ZrSi2CGe2 [Imm2, orthorhombic] was studied in BEEF-vdW (remark: doubtful), where its near-Fermi-level density of states (DOS, window half-width ≈ 0.2 eV) equals 0.365 states/eV per atom.

In2RhCoO8 [P-1, triclinic] was studied in HSE06, where its calculated energy gap equals 0.00 eV.